Calculated properties

## m-hafnium oxide, La_Hf–C_O center, on the O site with 4 Hf neighbours at a mean 2.20 Å, net spin 1 μB at charge -2 and 0 μB at charge -3, in a metastable form at charge -3
HISS results
remark: the pair isn't bound at some charges; the host also self-traps holes; such values missed their lab check
emission FWHM at 0 K for hole capture in charge state -3: 0.50 eV

## 4H-silicon carbide, Si_C–Mg_Si center, on the quasi-cubic site of C and the quasi-cubic site of Si, net spin 2 μB at charge +2 and 1 μB at charge +1, in a metastable form at charge +1
r2SCAN results
remark: one charge is never the lowest (negative U); it has rearranged away from the named sites; such values missed their lab check
emission linewidth at 0 K for electron capture by the +2 charge state: 0.33 eV
emission FWHM at 0 K for hole capture in charge state +1: 0.36 eV